Calculated properties

PaKCl6 [No. 216] was studied in HSE06 hybrid DFT, where its calculated minimum direct band gap equals 4.23 eV.
Within HSE06 hybrid DFT, Mg2CaAsP [No. 156] is found to have a calculated minimum direct band gap of 2.83 eV.
Within HSE06 hybrid DFT, Au3P3H4 [C2/c] is found to have a calculated minimum direct band gap of 2.75 eV.
SnRbSb [No. 186] was studied in HSE06 hybrid DFT, where its calculated minimum direct band gap equals 0.69 eV.
W2Cr2Sr3O12 [No. 160] was studied in HSE06 hybrid DFT, where its calculated minimum direct band gap equals 2.99 eV.
Within HSE06 hybrid DFT, Bi(N3)3 [P-1] is found to have a calculated minimum direct band gap of 3.06 eV.
CoMgK2F6 [No. 225] was studied in HSE06 hybrid DFT, where its calculated minimum direct band gap equals 5.17 eV.
AsHBr2 [No. 14] was studied in HSE06 hybrid DFT, where its calculated minimum direct band gap equals 3.67 eV.